Simulation summary

Crystal & Symmetry & Case & Method & Remark & Result \\
\hline
α-BeO & - & substitutional vanadium on the Be site & DFT-r2SCAN & - & distance from the V atom to its nearest neighbour, O (charge -2) 1.98 Å; displacement of the V atom from the lattice site (charge -2) 0.16 Å; distance from the V atom to its nearest neighbour, O (charge -3) 1.98 Å; displacement of the V atom from the lattice site (charge -3) 0.18 Å \\
Si(100)-(2×1), with one H on each dimer atom & - & reaction Si-H* + AcOH → Si-OAc* + H2 (AcOH = acetic acid), 1.18 nm² cell & r²SCAN+rVV10 & this method missed its lab check on barriers & activation barrier (from the adsorbed state) 1.10 eV; transition-state energy (relative to the separated reactants) 0.74 eV \\
low-density a-InGaZnO4 (ρ = 4.75 g/cm³) & - & O atom (bonded to 1 In, 1 Ga and 1 Zn; 3.13 Å from the defect) at an O vacancy (charge 0; the missing O was bonded to 1 In and 1 Ga; nearest metals In at 1.6 Å, Ga at 1.6 Å, In at 3.2 Å, Zn at 3.6 Å and Ga at 3.8 Å) & HSE06 on r²SCAN geometries & such values missed their lab check; a learned potential made the glass & quadrupole coupling C_Q of ¹⁷O 3.99 MHz \\
Hf0.5Zr0.5O2 + 6.25 at.% Ti (cation basis), orthorhombic Pbca, antipolar & - & ε_xx = ε_yy = -1% referred to the polar phase's (111) plane, this phase's own lowest-energy orientation, one SQS realization, Hf15Zr15Ti2O64 & DFT-r2SCAN & not checked against measurements & energy relative to the polar Pca21 film -13.9 meV per formula unit \\
a-SiO2 (4.1 OH/nm²) & - & band of the O-H stretch of hydrogen-bonded OH bonded to Si (the lower in wavenumber of 2 such; one mode per cell) at the reacting site before the step O-H* + Hf(NEtMe)4 → O-Hf(NEtMe)3* + HNEtMe, 1.5 nm² per periodic cell & r²SCAN+rVV10 & one small patch, and a learned potential made the glass & mean length of the stretching bonds 0.978 Å; Cartesian force constant between the bond's two atoms (along the bond) 41.0 eV/Å²; hydrogen-bond length from H to O 1.68 Å \\
the aqueous cleavage of the Sn-O bond of Sn(OH)3-OIn(OH)2(H2O) (a cluster model of an oxide of In, Ga, Zn or Sn, such as IGZO or ITO) by F⁻ & - & 3 further explicit waters, etchant at 1 mol/L, a path on which the metal first binds the new group & PBE0-D3(BJ)/SMD//B3LYP-D4 & this method missed its lab check; the change with temperature is unreliable; the metal has fewer neighbors than in many solids, so may react far more easily than its film; the metal may hold too few waters; ωB97M-V's barriers on metals are below measured ones; forms with a further bridge, which can be much lower, were left out & log10 of the Eyring rate per bond in s⁻¹ (80 °C, 1 mol/L of etchant) 7.3 \\
amorphous phase of In-Ga-Zn-O with 2:1:2 cation stoichiometry & - & Ga atom (bonded to 4 O; 2.31 Å from the defect) at an O vacancy holding two H (charge +2; as one H on metal and a hydroxyl; the missing O was bonded to 2 In, 1 Ga and 1 Zn; nearest metals Zn at 1.9 Å, In at 2.2 Å, Ga at 2.4 Å, In at 2.6 Å and Zn at 3.2 Å) & DFT-r2SCAN & not checked against measurements; a learned potential made the glass; without the cell's charged background, about 0.2 eV higher per unit of positive charge; with the core hole its sign may differ & initial-state Ga 1s binding-energy shift (relative to its element's mean in the defect-free film) 0.00 eV; initial-state Ga 1s binding-energy shift (relative to the same atom without the defect) 0.02 eV \\
(100) HfF4 & - & reaction Hf* + pyridine(g) → Hf(py)* (py = pyridine) at a top Hf atom (originally bonded to 6 F), 1.52 nm² slab cell & r²SCAN+rVV10 & not checked against measurements & reaction energy of the ligand's uptake -1.93 eV \\
t-phase (P42/nmc) Hf0.5Zr0.5O2 with Gd and Ti dopants on 12.5% and 6.25% of the cation sites and compensating vacancies on 3.12% of the O sublattice & - & unstressed, disorder represented by a single Hf13Zr13Gd4Ti2O62 quasirandom cell & DFT-PBEsol & the same calculation in r2SCAN+rVV10 missed its lab check; the polar phase is strongly distorted; the tetragonal cell is distorted, and is tetragonal only on average & energy relative to the polar Pca21 phase -21.5 meV per formula unit \\
the gas-phase oxidative addition Co(CO)2(NO) + Si2H6 → Co(SiH3)2(CO)2(NO) & - & - & ωB97X-D3(BJ) & spin-contaminated & transition-state entropy at 298 K and 1 bar (relative to the separated reactants, singlet path, step 2 of 2) -186.4 J/(mol K); zero-point contribution to the transition-state enthalpy (relative to the separated reactants, singlet path, step 2 of 2) 12.9 kJ/mol \\
CoI2* on Co(0001) & - & - & rev-vdW-DF2 & - & zero-point energy change on adsorption 0.02 eV; net Bader charge on the adsorbate -0.31 e; work function change on adsorption (one adsorbate per 0.85 nm²) -0.71 eV; highest harmonic wavenumber of the adsorbate 205 cm-1 \\
decomposition of chemisorbed or physisorbed Ti(NH3)I2 to surface-bound Ti(NH2)I2 and H on N/Ti-terminated TiN(100) & - & - & harmonic transition-state theory on optB88-vdW//rev-vdW-DF2 & the same calculation in rev-vdW-DF2 missed its lab check on barriers & log10 of the forward rate constant in s⁻¹ (200 °C) 7.1; log10 of the forward rate constant in s⁻¹ (300 °C) 7.9; log10 of the forward rate constant in s⁻¹ (400 °C) 8.5; log10 of the backward rate constant in s⁻¹ (300 °C, per site at unit coverages) 2.5 \\
dissociation of adsorbed Si3H8 into adsorbed SiH3SiH2SiH2 and H on Mo/Si-terminated tetragonal MoSi2(110) & - & - & harmonic transition-state theory on r²SCAN+rVV10//rev-vdW-DF2 & the same calculation in rev-vdW-DF2 missed its lab check on barriers; a bond is so stretched that an adsorbate may be little more than its pieces; it probably has a faster way to split & log10 of the backward rate constant in s⁻¹ (300 °C, per site at unit coverages) 2.0 \\
free-standing puckered GeSe ML with Ge at one Se site & - & - & r²SCAN+rVV10 with spin–orbit coupling & an unsure charge correction; such values missed their lab check & transition level above valence band (-1/-2) 1.80 eV; transition level below conduction band (-1/-2) -0.23 eV; transition level relative to the vacuum level (-1/-2) -3.17 eV \\
Se/SiO2 (one atom on a pristine free-standing hexagonal bilayer) & - & - & HSE06-D3(BJ) on r²SCAN+rVV10 geometries & barely checked against measurements & binding energy (at its deepest site, against the free atom, positive if bound) 0.21 eV \\
cubic C & Fd-3m & N substitutional paired with a N substitutional (N_C–N_C), charge-state-specific ground-state geometry & DFT-HSE06 & - & transition level above valence band (+1/0) 1.25 eV; pressure coefficient of the transition level's height above the valence band (+1/0) 3 meV/GPa; pressure coefficient of the transition level's depth below the conduction band (+1/0) 2 meV/GPa \\